Computed values

PtZn2Ge (P63/mmc) / MGGAC / average DOS within approximately ±0.2 eV of the Fermi level: 0.179 states/eV per atom
BiVF6 (R-3) / PBEsol+SOC / average DOS within approximately ±0.2 eV of the Fermi level: 0.954 states/eV per atom / largest local magnetic moment (spin contribution): 1.829 μ_B / largest absolute orbital contribution to an atom's magnetic moment: 0.154 μ_B
Nb₆FeBi₂ (No. 189), (11-20)-plane biaxial strain: -4.5%, cell clamped out of plane / HSEsol+SOC / average DOS within approximately ±0.2 eV of the Fermi level: 0.509 states/eV per atom
YbBiO₂ (No. 166) / PBEsol / average DOS within approximately ±0.2 eV of the Fermi level: 0.276 states/eV per atom / ⟨vF⟩: 5.359 10⁵ m/s
BaLi₂Si (No. 194) / vdW-DF3-opt2 / average DOS within approximately ±0.2 eV of the Fermi level: 0.285 states/eV per atom
Ti3Ga (I4/mmm), +1% biaxial strain in the (001) plane / r2SCAN-L / average DOS within approximately ±0.2 eV of the Fermi level: 0.922 states/eV per atom / ⟨vF⟩: 2.459 10⁵ m/s
Ir₃Ge (No. 225) / WC / average DOS within approximately ±0.2 eV of the Fermi level: 1.560 states/eV per atom / ⟨vF⟩: 2.310 10⁵ m/s
AgTlO₂ (No. 166), biaxial ε∥ = +2.4%, (11-20) plane / r2SCAN / average DOS within approximately ±0.2 eV of the Fermi level: 0.204 states/eV per atom / ⟨vF⟩: 2.185 10⁵ m/s / energy relative to the unstrained structure: 10.30 meV/atom / average in-plane stress (tensile positive): 4.331 GPa